{"compound": "monoclinic GePt2Si2(010) slab", "space_group": "P21/m, #11", "system": "d_slab = 5.4 Å", "method": "DFT (PBEsol)", "electronic density of states near the Fermi level (within about 0.2 eV) [states/eV per atom]": 0.394}